the reaction BH2OC(CH3)(CHC(CH3)(O))* → acac* + BH2* on Ir(100), acac: acetylacetonate / rev-vdW-DF2 (remark: the barrier may be far too high, as the path may not begin at the reactant's lowest pose; a reactant or product has no intact minimum; further bonds break past the saddle) / stretched B-O bond length in the TS geometry (bond breaking): 2.09 Å / rigid-slab imaginary frequency at the first-order saddle point, given as a positive number: 308 cm^-1 / q_Bader(ads) at the TS: -0.35 e / change in forward activation energy on including zero-point energy: -0.08 eV